First-principles data

[G0W0@PBEsol] CuAlSi (space group P63/mmc), start: PBEsol: τ_e at 2 eV (G₀W₀, PBEsol starting point) = 9.2 fs, electron inelastic mean free path at 2 eV (G0W0 on top of PBEsol) = 10.0 nm, hole lifetime at 2 eV (G0W0 on PBEsol) = 11.7 fs, hot-hole inelastic scattering length at 2 eV by G0W0 starting from PBEsol = 9.6 nm, electron inelastic mean free path at 5 eV (G0W0 on top of PBEsol) = 2.9 nm
[G0W0@PBEsol] CoMnB2 (space group Pmc2_1): τ_e at 2 eV (G₀W₀, PBEsol starting point) = 3.2 fs, electron inelastic mean free path at 2 eV (G0W0 on top of PBEsol) = 0.9 nm, electron inelastic mean free path at 5 eV (G0W0 on top of PBEsol) = 0.5 nm, hole lifetime at 2 eV (G0W0 on PBEsol) = 2.5 fs, hot-hole inelastic scattering length at 2 eV by G0W0 starting from PBEsol = 0.6 nm, ratio of majority-spin to minority-spin electron inelastic mean free paths at 2 eV (G0W0 on PBEsol) = 4.1
[G0W0@PBEsol] L12 PtFe3: τ_e at 2 eV (G₀W₀, PBEsol starting point) = 2.0 fs, electron inelastic mean free path at 2 eV (G0W0 on top of PBEsol) = 0.7 nm, electron inelastic mean free path at 5 eV (G0W0 on top of PBEsol) = 1.1 nm, hole lifetime at 2 eV (G0W0 on PBEsol) = 2.2 fs, hot-hole inelastic scattering length at 2 eV by G0W0 starting from PBEsol = 0.6 nm, ratio of majority-spin to minority-spin electron inelastic mean free paths at 2 eV (G0W0 on PBEsol) = 25.4
[G0W0@PBEsol] Rh2Co (space group Cm): τ_e at 2 eV (G₀W₀, PBEsol starting point) = 3.2 fs, electron inelastic mean free path at 2 eV (G0W0 on top of PBEsol) = 3.1 nm, electron inelastic mean free path at 5 eV (G0W0 on top of PBEsol) = 1.5 nm, hole lifetime at 2 eV (G0W0 on PBEsol) = 2.5 fs, hot-hole inelastic scattering length at 2 eV by G0W0 starting from PBEsol = 0.6 nm, ratio of majority-spin to minority-spin electron inelastic mean free paths at 2 eV (G0W0 on PBEsol) = 2.5
[G0W0@PBEsol] PdCoFe2 (space group Fm-3m): τ_e at 2 eV (G₀W₀, PBEsol starting point) = 1.6 fs, electron inelastic mean free path at 2 eV (G0W0 on top of PBEsol) = 1.4 nm, electron inelastic mean free path at 5 eV (G0W0 on top of PBEsol) = 1.1 nm, hole lifetime at 2 eV (G0W0 on PBEsol) = 3.4 fs, hot-hole inelastic scattering length at 2 eV by G0W0 starting from PBEsol = 0.6 nm, ratio of majority-spin to minority-spin electron inelastic mean free paths at 2 eV (G0W0 on PBEsol) = 19.6
[G0W0@PBEsol] NiCoFe2 (space group Fm-3m): τ_e at 2 eV (G₀W₀, PBEsol starting point) = 2.0 fs, electron inelastic mean free path at 2 eV (G0W0 on top of PBEsol) = 1.5 nm, electron inelastic mean free path at 5 eV (G0W0 on top of PBEsol) = 1.1 nm, hole lifetime at 2 eV (G0W0 on PBEsol) = 3.1 fs, hot-hole inelastic scattering length at 2 eV by G0W0 starting from PBEsol = 0.5 nm, ratio of majority-spin to minority-spin electron inelastic mean free paths at 2 eV (G0W0 on PBEsol) = 21.2
[G0W0@PBEsol] Pt3Co6Fe (space group C2/m), start: PBEsol: τ_e at 2 eV (G₀W₀, PBEsol starting point) = 2.8 fs, electron inelastic mean free path at 2 eV (G0W0 on top of PBEsol) = 2.2 nm, hole lifetime at 2 eV (G0W0 on PBEsol) = 2.1 fs, hot-hole inelastic scattering length at 2 eV by G0W0 starting from PBEsol = 0.4 nm, electron inelastic mean free path at 5 eV (G0W0 on top of PBEsol) = 1.3 nm, ratio of majority-spin to minority-spin electron inelastic mean free paths at 2 eV (G0W0 on PBEsol) = 10.9
[G0W0@PBEsol] AlFe4Ge (space group C2/m): τ_e at 2 eV (G₀W₀, PBEsol starting point) = 3.3 fs, electron inelastic mean free path at 2 eV (G0W0 on top of PBEsol) = 1.7 nm, electron inelastic mean free path at 5 eV (G0W0 on top of PBEsol) = 1.1 nm, hole lifetime at 2 eV (G0W0 on PBEsol) = 3.7 fs, hot-hole inelastic scattering length at 2 eV by G0W0 starting from PBEsol = 0.7 nm, ratio of majority-spin to minority-spin electron inelastic mean free paths at 2 eV (G0W0 on PBEsol) = 6.8
[G0W0@PBEsol] Co3Mn (space group P4/mmm): τ_e at 2 eV (G₀W₀, PBEsol starting point) = 3.3 fs, electron inelastic mean free path at 2 eV (G0W0 on top of PBEsol) = 1.1 nm, electron inelastic mean free path at 5 eV (G0W0 on top of PBEsol) = 1.1 nm, hole lifetime at 2 eV (G0W0 on PBEsol) = 2.9 fs, hot-hole inelastic scattering length at 2 eV by G0W0 starting from PBEsol = 0.5 nm, ratio of majority-spin to minority-spin electron inelastic mean free paths at 2 eV (G0W0 on PBEsol) = 17.5
[G0W0@PBEsol] Bi2SnSb2 (space group P3m1), start: PBEsol: τ_e at 2 eV (G₀W₀, PBEsol starting point) = 10.0 fs, electron inelastic mean free path at 2 eV (G0W0 on top of PBEsol) = 10.5 nm, hole lifetime at 2 eV (G0W0 on PBEsol) = 10.1 fs, hot-hole inelastic scattering length at 2 eV by G0W0 starting from PBEsol = 7.6 nm, electron inelastic mean free path at 5 eV (G0W0 on top of PBEsol) = 1.7 nm
[G0W0@PBEsol] BiGeTe2 (space group R-3m), start: PBEsol: τ_e at 2 eV (G₀W₀, PBEsol starting point) = 5.3 fs, electron inelastic mean free path at 2 eV (G0W0 on top of PBEsol) = 4.7 nm, hole lifetime at 2 eV (G0W0 on PBEsol) = 13.7 fs, hot-hole inelastic scattering length at 2 eV by G0W0 starting from PBEsol = 12.0 nm, electron inelastic mean free path at 5 eV (G0W0 on top of PBEsol) = 2.2 nm
[G0W0@PBEsol] TaHfC2 (space group R-3m), start: PBEsol: τ_e at 2 eV (G₀W₀, PBEsol starting point) = 10.5 fs, electron inelastic mean free path at 2 eV (G0W0 on top of PBEsol) = 8.1 nm, hole lifetime at 2 eV (G0W0 on PBEsol) = 15.4 fs, hot-hole inelastic scattering length at 2 eV by G0W0 starting from PBEsol = 11.2 nm, electron inelastic mean free path at 5 eV (G0W0 on top of PBEsol) = 1.8 nm